Computed values

Within DFT-LDA, Sn2Ge3 (C2/m) is found to have an average DOS within approximately ±0.4 eV of the Fermi level of 0.108 states/eV per atom.
Within HSE06 hybrid DFT, the (110) surface of Pd8AgGa2 (C2/m) (11.4 Å film) is found to have an average DOS within approximately ±0.2 eV of the Fermi level of 0.265 states/eV per atom.
Within r²SCAN+SOC, HfZr5In6 (Immm) is found to have an average DOS within approximately ±0.4 eV of the Fermi level of 0.604 states/eV per atom.
orthorhombic Al₃Cu₇Ag₂ (Imm2) was studied in DFT-LDA, where its average DOS within approximately ±0.4 eV of the Fermi level equals 0.283 states/eV per atom.